strontium calcium gold antimonide SrCaAuSb (F-43m, cubic) by rSCAN -> directional harmonic mean hole mass ⟨1/mh*⟩⁻¹ 0.119 mₑ
calcium magnesium carbide CaMg3C6 (Pm, monoclinic) by PBEsol+D3(BJ) -> directional harmonic mean hole mass ⟨1/mh*⟩⁻¹ 1.417 mₑ
CdGaAlSTeSe2 (P1, triclinic) by PBEsol -> directional harmonic mean hole mass ⟨1/mh*⟩⁻¹ 0.649 mₑ, modulus of rigidity (Hill average) 19.03 GPa, E_Hill 48.33 GPa, highest zone-center phonon frequency of the computed cell 406.5 cm^-1, enthalpy of mixing ΔH_mix from the P1 end members CdGaAlSSe3 and CdGaAlSTe3 7.056 meV/atom, VRH Poisson's ratio 0.270
Mg2Pb2SeTe3 (P-4m2) by r2SCAN -> directional harmonic mean hole mass ⟨1/mh*⟩⁻¹ 0.972 mₑ
lead mercury selenide PbHg4Se5 (Imm2, orthorhombic) by r2SCAN -> directional harmonic mean hole mass ⟨1/mh*⟩⁻¹ 1.793 mₑ
sodium silver telluride NaAgTe (Cmme, orthorhombic) by LDA -> directional harmonic mean hole mass ⟨1/mh*⟩⁻¹ 2.393 mₑ, modulus of rigidity (Hill average) 9.09 GPa, E_Hill 24.38 GPa, VRH Poisson's ratio 0.341, longitudinal sound velocity vl (polycrystalline) 2.728 km/s
LaAs2O4Br (P4/mmm, tetragonal) by PBEsol -> directional harmonic mean hole mass ⟨1/mh*⟩⁻¹ 0.976 mₑ
Fr2Cs3HBr4 (Cm, monoclinic) by optPBE-vdW (remark: doubtful) -> directional harmonic mean hole mass ⟨1/mh*⟩⁻¹ 2.728 mₑ
MgCdSi2As4 (I-4, tetragonal) by GLLB-SC -> directional harmonic mean hole mass ⟨1/mh*⟩⁻¹ 0.271 mₑ
LuSc3S3O4 (Amm2, orthorhombic) by mTASK -> directional harmonic mean hole mass ⟨1/mh*⟩⁻¹ 0.677 mₑ
Bi2OSe2 (Cmc21, orthorhombic) by r2SCAN -> directional harmonic mean hole mass ⟨1/mh*⟩⁻¹ 0.661 mₑ
BaSr3AsSbBr2 (Pm, monoclinic) by PBEsol (remark: doubtful) -> directional harmonic mean hole mass ⟨1/mh*⟩⁻¹ 0.511 mₑ
Ca4NBiTe (Cmcm, orthorhombic) by PBEsol -> directional harmonic mean hole mass ⟨1/mh*⟩⁻¹ 0.216 mₑ, modulus of rigidity (Hill average) 30.24 GPa, E_Hill 74.90 GPa, VRH Poisson's ratio 0.238, longitudinal sound velocity vl (polycrystalline) 4.326 km/s
half-Heusler YPtSb by LDA -> directional harmonic mean hole mass ⟨1/mh*⟩⁻¹ 0.110 mₑ
Ba2V2O7 (C2/m) by r2SCAN -> directional harmonic mean hole mass ⟨1/mh*⟩⁻¹ 2.862 mₑ
sodium indium sulfide NaInS2 (R3m, rhombohedral) by PBEsol -> directional harmonic mean hole mass ⟨1/mh*⟩⁻¹ 0.727 mₑ, modulus of rigidity (Hill average) 23.07 GPa, E_Hill 60.11 GPa, elastic stiffness c11 102.5 GPa, elastic stiffness c12 38.31 GPa